[G0W0 with the Bethe-Salpeter equation (from r2SCAN)] Mg₂ScAlO₅ (space group P6₃/mmc, no. 194): theoretical optical energy gap from BSE on top of G0W0 = 5.91 eV, lowest direct exciton energy (G0W0+BSE) = 5.91 eV, theoretical excitonic binding energy entering the optical bandgap = 0.58 eV
[G0W0 with the Bethe-Salpeter equation (from r2SCAN)] KAs₄O₆Cl (space group P6/mmm, no. 191): theoretical optical energy gap from BSE on top of G0W0 = 5.03 eV, lowest direct exciton energy (G0W0+BSE) = 5.09 eV, theoretical excitonic binding energy entering the optical bandgap = 0.64 eV
[G0W0 with the Bethe-Salpeter equation (from r2SCAN)] NaLiMoO₄ (space group P4₁22, no. 91): theoretical optical energy gap from BSE on top of G0W0 = 4.61 eV, lowest direct exciton energy (G0W0+BSE) = 4.61 eV, theoretical excitonic binding energy entering the optical bandgap = 2.45 eV